## CsK2Br3 [P-3m1]
RPA@r²SCAN results
ΔH$_{f}$: -2.10 eV per atom

## SnHf$_{2}$SiO$_{8}$ [Cmmm]
HSE06 results
theoretical smallest valence-to-conduction band gap at the same k-point: 3.646 eV

## LaRuCoB2 [I-4m2]
HSE12s results
remark: without LO-TO splitting
top zone-centre optical mode: 659 cm^-1

## HfV$_{3}$CN$_{2}$ [Imm2]
MACE-MPA-0 (machine-learned potential) results
ΔH$_{f}$: -0.87 eV per atom